{"compound": "ErPt2 Laves phase", "system": "(210) surface", "method": "DFT (r2SCAN)", "surface energy [J/m2]": 1.6}
{"compound": "Fe8Os5Ir3Al31", "space_group": "Pmm2", "method": "DFT (r2SCAN)", "density [g/cm³]": 7.40, "energy above competing phases [meV/atom]": 61, "cohesive energy [eV/atom]": 4.92}
{"compound": "Sc14Ni3Ga3", "space_group": "P42/nmc", "method": "DFT (r2SCAN)", "density [g/cm³]": 4.14, "energy above competing phases [meV/atom]": -10, "cohesive energy [eV/atom]": 4.37, "states at Fermi level [per eV per atom]": 0.52}
{"compound": "MgBeTi2V2O8", "space_group": "Cmc21", "method": "r²SCAN+U", "shear modulus [GPa]": 82, "Young's modulus [GPa]": 213}
{"compound": "Mg2RhPdIn2", "space_group": "P-4m2", "method": "DFT (r2SCAN)", "energy of formation [eV/atom]": -0.5}
{"compound": "CaTiNiPtBi2", "space_group": "I212121", "method": "DFT (r2SCAN)", "shear modulus [GPa]": 46, "Young's modulus [GPa]": 118}
{"compound": "YTcRu", "space_group": "Cmcm", "method": "anisotropic Eliashberg theory in r²SCAN", "superconducting temperature by anisotropic Eliashberg theory in r2SCAN, with any correction for spin-orbit coupling [K]": 3.4}
{"compound": "Sr4PbO5", "space_group": "C2/m", "method": "DFT (r2SCAN)", "volume [Å³/atom]": 17}
{"compound": "Ta6V3O11", "space_group": "P-3m1", "method": "r²SCAN+U with the gap of HSE06, with independent particles", "film's extinction coefficient k at 365 nm": 1.32, "film's refractive index n at 365 nm": 3.77}
{"compound": "(SOF3)(BF4)", "space_group": "P3m1", "method": "BSE on r²SCAN", "linear dichroism of the S K edge [Mb]": 1.85, "depth of the S K edge's first peak under the conduction band by the Bethe-Salpeter equation [eV]": 6.6}
{"compound": "TiTaC2", "space_group": "I41/amd", "method": "DFT (r2SCAN)", "volume [Å³/atom]": 11}
{"compound": "YbW4C4", "space_group": "I4/m", "system": "(100) surface", "method": "DFT (r2SCAN)", "work function [eV]": 3.5}
{"compound": "YTh3C2As2", "space_group": "R3m", "method": "DFT (r2SCAN)", "energy of formation [eV/atom]": -1.0}
{"compound": "Ta2VB2", "space_group": "P4/mbm", "system": "(201) surface", "method": "DFT (r2SCAN)", "work function [eV]": 4.5}
{"compound": "InAsS4", "space_group": "I-4", "method": "r²SCAN+rVV10", "density [g/cm³]": 3.48, "energy above competing phases [meV/atom]": 84, "cohesive energy [eV/atom]": 3.31}
{"compound": "LiBiSiS4", "space_group": "P4/nbm", "method": "r²SCAN+rVV10", "shear modulus [GPa]": 18, "Young's modulus [GPa]": 45}
{"compound": "NaCa2Lu2AsSe2S2", "space_group": "C2/m", "method": "r²SCAN+rVV10", "net moment [μB/atom]": 0.0}
{"compound": "LiAlB4", "space_group": "P6/mmm", "method": "r²SCAN, from the Fermi surface", "mean plasma frequency [eV]": 6.62}
{"compound": "ScHf2TiN4", "space_group": "Cmmm", "system": "(201) surface", "method": "DFT (PBEsol)", "surface energy [J/m2]": 1.6}
{"compound": "NaHgCdInTe4", "space_group": "I-4", "method": "DFT (r2SCAN)", "density [g/cm³]": 5.43, "energy above competing phases [meV/atom]": 28, "cohesive energy [eV/atom]": 2.30}
{"compound": "GeTe", "space_group": "P213", "method": "r²SCAN+rVV10", "energy of formation [eV/atom]": 0.0, "measured": "GeTe (R3m): formation enthalpy -33.4 kJ/mol, or -0.173 eV/atom (298 K)"}
{"compound": "Zr3N4", "space_group": "Fd-3m", "method": "DFT (r2SCAN)", "energy of formation [eV/atom]": -1.8}
{"compound": "Hf2MoRe", "space_group": "Fm-3m", "method": "DFT (r2SCAN)", "bulk modulus [GPa]": 187}
{"compound": "TaNb3O6", "space_group": "R-3", "method": "hybrid DFT (HSE06)", "calculated least direct gap [eV]": 1.10, "calculated band gap with spin-orbit coupling [eV]": 1.01, "density [g/cm³]": 6.81, "energy above competing phases [meV/atom]": -26}
{"compound": "Pt2Au", "space_group": "P63/mmc", "method": "DFT (r2SCAN)", "energy of formation [eV/atom]": 0.0}
{"compound": "LiMg11HgAu5Al6O24", "space_group": "P-1", "system": "gap: HSE06, wavelength: 589, thickness: 500", "method": "r²SCAN with spin-orbit coupling, by independent particles and with the shift to HSE06's gap, at 589 nm", "refractive index at 589 nm, if that lies below the direct gap with spin-orbit coupling": 2.59, "birefringence at 589 nm, if that lies below the direct gap with spin-orbit coupling": 0.723}
{"compound": "HfZrON2", "space_group": "Ibca", "method": "DFT (r2SCAN)", "density [g/cm³]": 8.11, "energy above competing phases [meV/atom]": 11, "cohesive energy [eV/atom]": 7.32}
{"compound": "PbAs2Te4", "space_group": "C2/m", "method": "r²SCAN+rVV10", "shear modulus [GPa]": 17, "Young's modulus [GPa]": 41}
{"compound": "Cs2Cr2Te3", "space_group": "P-1", "method": "DFT (r2SCAN)", "energy of formation [eV/atom]": -0.7}
{"compound": "MgPt2O4", "space_group": "P42/mmc", "method": "DFT (r2SCAN)", "net moment [μB/atom]": 0.1}
{"compound": "SrYTi2O6", "space_group": "Pc", "method": "r²SCAN+U", "shear modulus [GPa]": 86, "Young's modulus [GPa]": 222}
{"compound": "Ba8CuZnGa2N8", "space_group": "Pmmm", "system": "(210) surface", "method": "r²SCAN+rVV10", "ionization energy [eV]": 2.2}